OH-terminated amorphous SiO2 (4.1 OH nm⁻²), Al atom (in AlCl; bonded to Cl, and to 3 O of the surface) of the adsorbed product of the step O-H* + O-AlMeCl* → (O)2AlCl* + CH4 (earlier: AlMe2Cl monomer binds at O-H and loses Me as CH4), 0.69 nm⁻² coverage
functional: r2SCAN on r2SCAN+rVV10 geometries
remark: one small patch, and a learned potential made the glass; the surface is metastable, as it has a lower form; the product may have lower forms
net Bader charge of the aluminum atom in the ground state: 2.47 e
final-state Bader charge of Al, including the core-hole charge: 2.85 e
adsorbate Bader electron gain in the core-hole state (overstates charge transfer): 0.39

single Al atom on free-standing monolayer 1H-WSe2 with a V_WSe3 vacancy complex (one W and three neighbouring Se, cut from the upper face), adsorption from the upper side, relaxed
functional: r2SCAN+rVV10
Q_B(Al): 0.64 e
Hirshfeld atomic spin moment, Al: 0.06 μB
total spin moment of the cell: 1 μB
nearest-neighbour Al–W distance: 2.93 angstrom

CTa [Fm-3m], Al diffusion via vacancies, C-site substitutional–vacancy pair, vacancy also on the C site
functional: r²SCAN
net Bader charge of the Al atom in the transition state: 0.87 e
μ(Al) at the transition state: 0.0 μB
transition-state relaxation volume: 15.3 Å3
d_min(Al-C) at the TS: 1.91 angstrom
d_min(Al-Ta) at the TS: 2.42 angstrom

TiTaN2 [I41/amd], interstitial Al, an ordered alloy
functional: r²SCAN
net Bader charge of aluminum: 2.44 e
Al site moment, m(Al): 0.0 μB
V_rel: 20.0 Å3
shortest Al-N interatomic distance: 1.79 angstrom
shortest Al-Ti interatomic distance: 2.32 angstrom